{"formula": "Ru4RhAg", "sg": "P-6m2", "xc": "DFT (r2SCAN)", "density of states within about 0.2 eV of the Fermi level [states/eV per atom]": 1.018, "Drude plasma energy (mean over directions) [eV]": 6.538, "Drude plasma energy (in the basal plane) [eV]": 7.300, "Drude plasma energy (along c) [eV]": 4.654, "resistivity times mean free path, ρλ (mean over directions) [10⁻¹⁶ Ω m²]": 6.431, "resistivity times mean free path, ρλ (in the basal plane) [10⁻¹⁶ Ω m²]": 5.135}